Simulation summary

compound & space group & system & theory & remark & result \\
\hline
indium gallium zinc oxide & R3m & Gd$_\text{Ga}$, ordered host, 1×10²⁰ defects per cm³ in charge state 0 & HSE06 (partly with r²SCAN force constants) + T-matrix and Boltzmann transport & the same calculation in r2SCAN missed its lab check; the real, disordered material conducts heat much less well & average phonon-defect relaxation rate 1/τ at 0.5 THz, mass mismatch only 0.0090 ns⁻¹; average phonon-defect relaxation rate 1/τ at 1 THz, mass mismatch only 0.16 ns⁻¹; average phonon-defect relaxation rate 1/τ at 1.5 THz, mass mismatch only 1.0 ns⁻¹; average phonon-defect relaxation rate 1/τ at 2 THz, mass mismatch only 3.3 ns⁻¹; average phonon-defect relaxation rate 1/τ at 3 THz, mass mismatch only 6.8 ns⁻¹; average phonon-defect relaxation rate 1/τ at 4 THz, mass mismatch only 41 ns⁻¹ \\
alpha-germanium & - & Te$_\text{Ge}$, neutral charge state, defect density 1×10²⁰ cm⁻³ & PBEsol (partly with r²SCAN force constants) + T-matrix and Boltzmann transport & the same calculation in r2SCAN missed its lab check; from a small supercell, whose images affect the defect strongly; the host's gap nearly or wholly closes in this functional; the force constants are rough & average phonon-defect relaxation rate 1/τ at 0.5 THz, mass mismatch only 0.0084 ns⁻¹; average phonon-defect relaxation rate 1/τ at 1 THz, mass mismatch only 0.18 ns⁻¹; average phonon-defect relaxation rate 1/τ at 1.5 THz, mass mismatch only 2.6 ns⁻¹; average phonon-defect relaxation rate 1/τ at 2 THz, mass mismatch only 16 ns⁻¹; average phonon-defect relaxation rate 1/τ at 3 THz, mass mismatch only 9.3 ns⁻¹; average phonon-defect relaxation rate 1/τ at 4 THz, mass mismatch only 4.0 ns⁻¹ \\
4H-silicon carbide & P6$_{3}$mc & W$_\text{C}$, 4H polytype, hexagonal C site, charge state +2, W relaxed off-center, resembling a vacancy-interstitial pair, free-carrier scattering neglected, defect concentration 1×10²⁰ cm⁻³ & r²SCAN + T-matrix and Boltzmann transport & this method missed its lab check on dopants that give free carriers & average phonon-defect relaxation rate 1/τ at 2 THz, mass mismatch only 4.3 ns⁻¹; average phonon-defect relaxation rate 1/τ at 3 THz, mass mismatch only 52 ns⁻¹; average phonon-defect relaxation rate 1/τ at 4 THz, mass mismatch only 700 ns⁻¹; average phonon-defect relaxation rate 1/τ at 6 THz, mass mismatch only 140 ns⁻¹; average phonon-defect relaxation rate 1/τ at 8 THz, mass mismatch only 64 ns⁻¹; average phonon-defect relaxation rate 1/τ at 12 THz, mass mismatch only 79 ns⁻¹ \\
β-Ga2O3 & C2/m & Pb on Ga's site, octahedral Ga site, charge +1, no free-carrier scattering, 1e20 defects/cm³ & r²SCAN + T-matrix and Boltzmann transport & this method missed its lab check on dopants that give free carriers; the longest shear waves are probably too slow & average phonon-defect relaxation rate 1/τ at 1 THz, mass mismatch only 0.38 ns⁻¹ \\